CrMoN2 (space group P63/mmc), +2.4% biaxial strain in the (0001) plane; PBEsol; theoretical band gap 0.00 eV
Mg3ZnO4 (space group P4/mmm); r2SCAN; theoretical band gap 3.15 eV